{"compound": "rhombohedral magnesium aluminum titanium oxide MgAl₂TiO₆", "space_group": "R3, No. 146", "method": "PBEsol", "lowest ω_opt(Γ) (< 0 if imaginary) [cm-1]": 241.8}
{"compound": "Cd2HgZnSe4", "space_group": "Amm2", "method": "r2SCAN", "lowest ω_opt(Γ) (< 0 if imaginary) [cm-1]": 19.30, "κ_l,avg (300 K) [W/m-K]": 1.470, "average lattice thermal conductivity of the isotopically pure crystal at 300 K [W/m-K]": 1.482}
{"compound": "wurtzite InP", "space_group": "P6₃mc, No. 186", "system": "[112̄0], [0001] shear strain component = +3%", "method": "Vashishta (force field)", "lowest ω_opt(Γ) (< 0 if imaginary) [cm-1]": 71.60}
{"compound": "monoclinic intermetallic Nb₅Hf", "space_group": "C2/m, No. 12", "method": "PBEsol", "lowest ω_opt(Γ) (< 0 if imaginary) [cm-1]": 93.36}
{"compound": "InS", "space_group": "Pnnm", "system": "-0.5% biaxial strain in the (001) plane", "method": "PBEsol", "lowest ω_opt(Γ) (< 0 if imaginary) [cm-1]": 39.82, "average high-frequency dielectric constant": 10.64, "n_avg (long-wavelength limit, mean over directions)": 3.262}
{"compound": "monoclinic Mg₂Sc₂MoWO₈", "space_group": "C2/m, No. 12", "system": "+1.5% [010] uniaxial strain", "method": "PET-OMat-S (machine-learned potential)", "remark": "not the ground state; doubtful: it relaxed to a cell whose proportions differ from the given one's by over 8%", "lowest ω_opt(Γ) (< 0 if imaginary) [cm-1]": 120.7}
{"compound": "tetragonal intermetallic ZrTa₂Ru", "space_group": "P4mm, No. 99", "method": "PBEsol", "lowest ω_opt(Γ) (< 0 if imaginary) [cm-1]": 119.5, "300 K lattice-scattering resistivity in the basal plane [μΩ-cm]": 12.15, "c-axis electron-phonon resistivity at 300 K [μΩ-cm]": 19.54, "electron-phonon mass enhancement parameter λ": 0.428, "electron mean free path (EMFP) at 300 K [nm]": 6.829}
{"compound": "tetragonal intermetallic MoGa₂Al", "space_group": "I4/mmm, No. 139", "method": "PET-OMat-S (machine-learned potential)", "lowest ω_opt(Γ) (< 0 if imaginary) [cm-1]": 120.9}
{"compound": "cubic manganese cobalt germanide Mn₂CoGe", "space_group": "F4̄3m, No. 216", "method": "HISS", "remark": "doubtful: the run may have ended in a false, metastable or unconverged electronic or spin state", "lowest ω_opt(Γ) (< 0 if imaginary) [cm-1]": 140.4}
{"compound": "orthorhombic InGa₅NPBi₄", "space_group": "Pmm2, No. 25", "method": "MACE-MPA-0 (machine-learned potential)", "lowest ω_opt(Γ) (< 0 if imaginary) [cm-1]": 32.47}
{"compound": "orthorhombic intermetallic VRh₂Cu", "space_group": "Ama2, No. 40", "method": "PBEsol", "lowest ω_opt(Γ) (< 0 if imaginary) [cm-1]": 89.63, "electron-phonon mass enhancement parameter λ": 0.224, "electron mean free path (EMFP) at 300 K [nm]": 6.200}
{"compound": "Ni7Cu", "space_group": "Fm-3m", "system": "on the lattice of Ni7Ag", "method": "PBEsol", "lowest ω_opt(Γ) (< 0 if imaginary) [cm-1]": 129.1}
{"compound": "monoclinic intermetallic Ni₄NbWAl₆", "space_group": "C2/m, No. 12", "method": "r2SCAN", "lowest ω_opt(Γ) (< 0 if imaginary) [cm-1]": 61.72}
{"compound": "monoclinic niobium selenide Nb₂Se₅", "space_group": "C2/c, No. 15", "method": "MACE-MPA-0 (machine-learned potential)", "lowest ω_opt(Γ) (< 0 if imaginary) [cm-1]": 37.73}
{"compound": "tetragonal calcium ruthenium iridium arsenide CaRuIrAs₂", "space_group": "I4̄m2, No. 119", "method": "PET-OMAD-S (machine-learned potential)", "lowest ω_opt(Γ) (< 0 if imaginary) [cm-1]": 110.1}
{"compound": "wurtzite CdTe", "space_group": "P6₃mc, No. 186", "system": "+3% biaxial strain parallel to (112̄0)", "method": "HSE06", "lowest ω_opt(Γ) (< 0 if imaginary) [cm-1]": 32.91}